First-principles data

Formula	Case	Theory	Remark	E_seg at the most favorable segregation site, relative to a substitutional site in bulk Rh (negative if bound) [eV]
grain-boundary Cr in fcc Rh, S11 (113)[1-10] symmetric tilt boundary	solute coverage of one atom per 0.84 nm²	PBEsol	the same calculation in r2SCAN missed its lab check	-0.03